formula; case; theory; remark; core-level Mg 2p binding energy (from the Fermi level, calibrated to one measured line) [eV]
amorphous HfO2 layer between (001)-oriented TiN electrodes with an additional 5.2 oxygen atoms per square nanometre; "added Mg atom (bonded to 5 O at 1.91 to 2.08 Å; 3.1 Å into the amorphous HfO2 from the electrode's outer plane) at Mg on Hf's site (3.1 Å into the amorphous HfO2 from the electrode's outer plane) in a stack"; r2SCAN ΔSCF; "atoms' shifts narrowly missed their lab check; one small model of the interface; the stack has a lower, rebuilt form; the oxide's binding energies are probably too high"; 49.28